According to r2SCAN on r2SCAN+rVV10 geometries, a surface Rh atom (bonded to 9 Rh, and to S of the adsorbate; 0.1 Å above the adsorbate-free surface's top heavy atom; one of 2 alike) beside reacted EtSH (split into C2H5S (on Rh) and H (on Rh)) on bare Rh(111) (coverage 1.01 per nm²) (remark: other products may be lower) has a Bader charge of Rh (ground state) of 0.01 e and a Bader charge of Rh (with the core hole, counting its charge) of -0.10 e.